r²SCAN + SOC gives holes in K2ZnH4 (space group Pnma) a thermoelectric power at 900 K and a carrier density of 1e+18 cm⁻³ of 770 μV K⁻¹, a thermoelectric power at 900 K and a carrier density of 1e+19 cm⁻³ of 572 μV K⁻¹, a thermoelectric power at 900 K and a carrier density of 1e+20 cm⁻³ of 374 μV K⁻¹ and a thermoelectric power at 900 K and a carrier density of 1e+21 cm⁻³ of 181 μV K⁻¹.